Simulation summary

crystal, space group, system, experiment, method, remark, result
SrGaB2O6, R-3, -, -, GGA-PBEsol, -, electronic DOS in a window of about ±0.2 eV centered on the Fermi energy 0.701 states/eV per atom
Zr2Mo2CN3, Imm2, -0.5% uniaxial strain along [010], -, PBEsol+DMFT, -, largest persistent d-electron local moment in the paramagnet 0.218 Bohr magnetons; maximum short-time (τ = 0) d-shell moment 1.721 Bohr magnetons; mass enhancement factor 1.189
NpTe2, P4/nmm, -, -, r²SCAN, -, magnetic moment per atom 1.33 Bohr magnetons per atom
AgCu, P4/mmm, -, -, GGA-PBEsol, -, formation energy 0.10 eV per atom
PtSi, C2/m, -, "PtSi (orthorhombic, Pnma): density 12.4 g/cm³ (298 K)", r²SCAN, -, ρ 11.76 g/cm3; mean nearest-neighbour distance 2.397 Å; a 13.51 Å; b-axis length 3.569 Å; c-axis lattice parameter 5.591 Å; β angle of the conventional unit cell 110.8 deg
Cr4FeIr4, Imm2, -, -, r²SCAN, -, mean atomic volume 12.6 Å3/atom
NaSbTe2, C2/c, -, -, HSE, -, mean atomic volume 33.3 Å3/atom
Hg2PoTe, P4/mmm, "ε_[110] = +3%, uniaxial", -, HSE, -, mean atomic volume 29.7 Å3/atom
CaZnTi4O8, Amm2, -, -, HSE, doubtful, calculated E_gap 0.91 eV
Ta2GaC, P63/mmc, 15 GPa, -, PET-OMat-S (machine-learned potential), -, mean atomic volume 13.5 Å3/atom
Hf4GaSe8, F-43m, -, -, HSE, -, calculated E_gap 0.00 eV
EuPtAl2, R-3m, -, -, HSE12s, -, magnetic moment per atom 1.93 Bohr magnetons per atom
ordered HfCuGe0.5Si0.5Sb, P-4m2, -, -, GGA-PBEsol, -, minimum optical phonon frequency ω_min at the Γ point (imaginary modes negative) 61.99 cm-1
COTe, R3m, 2 GPa, -, optB88-vdW, without LO-TO splitting, highest-frequency Γ mode without LO–TO splitting 1856 cm-1
TaOsAgO6, P312, -, -, MACE-MPA-0 (machine-learned potential), -, mean atomic volume 13.4 Å3/atom
LiLa2AuO2Se2, P-4m2, -, -, r²SCAN, -, effective mass of electrons 0.29 m_0